Computed values

Within rMS-RPBEl, h-ZrRuP in P-62m is found to have a mean atomic volume of 15 Å^3/atom.
Within hybrid DFT (HSE06), B20 CrGe in P213 (remark: doubtful) is found to have a mean atomic volume of 16 Å^3/atom.